DFT results

| Crystal | Symmetry | Functional | off-diagonal share of the lattice thermal conductivity at 300 K from r2SCAN Boltzmann transport [%] | Ratio of κL in the most conductive direction to that in the least conductive at 300 K (Boltzmann transport, r²SCAN) | Worst-direction phonon thermal conductivity kph at 300 K (Boltzmann transport, r2SCAN) [W/(m·K)] | Mean phonon Γ/ω at 300 K (r2SCAN BTE) [%] | BTE-calculated mean phonon thermal conductivity κph at 300 K using the r²SCAN functional [W/(m·K)] | r2SCAN orientationally averaged lattice thermal conductivity κ_lat for 20 nm grains at 300 K [W/(m·K)] |
|---|---|---|---|---|---|---|---|---|
| Mg₃In₂S₆ | R3 | Boltzmann equation in r²SCAN | 2.73 | 1.16 | 4.17 | 1.35 | 4.39 | 1.45 |